DFT results

Within HSE06 on r²SCAN geometries, an In atom (bonded to 5 O; 3.95 Å from the defect) at interstitial H (charge +1; as a hydroxyl; nearest metals Ga at 2.3 Å, Ga at 2.3 Å, Zn at 2.5 Å, In at 2.9 Å and In at 3.0 Å) in low-density amorphous InGaZnO$_4$ (5.53 g/cm³) (remark: such values missed their lab check, which had only other elements; a learned potential made the glass; includes a lasting rearrangement of the glass) is found to have a ¹¹⁵In quadrupolar coupling constant C_Q of 144 MHz.